We ran MACE-MPA-0 (machine-learned potential) on ordered HgS0.5Se0.5 in P3m1 ((0001) plane strained biaxially by -1.2%) (remark: without LO-TO splitting) and found that its highest-frequency Γ mode without LO–TO splitting is 224 1/cm.

We ran TPSS on ordered Li3Cd0.5Zn0.5 in R-3m ((0001) plane strained biaxially by -2.4%) and found that its average volume per atom is 16.7 Å³ per atom.

When ordered Hf0.5Zr0.5O2 in Pc is calculated with PBE0@PBE, the calculated E_gap is 6.46 eV.

We ran DFT-PBEsol on InGa2AlS6 in Cm and found that its E_f is -0.65 eV atom⁻¹.

We ran vdW-DF-C09 on CrBr2 in P42/mnm and found that its average volume per atom is 24.5 Å³ per atom.

When ordered Si0.125Ge0.875 in Cm is calculated with DFT-r2SCAN, the d_min(Ge–first shell) is 2.407 Å and the maximum distance from Ge to its first-shell neighbors is 2.470 Å.

We ran DFT-HSE06 on ordered CdS0.5Se0.5 in P-6m2 ((0001) plane strained biaxially by -1.2%) and found that its calculated lowest direct band-gap energy E_dir is 0.667 eV.

When InAlAsSb in Pm (+0.75% uniaxial deformation along [100]) is calculated with PBE+D3, the average volume per atom is 29.4 Å³ per atom.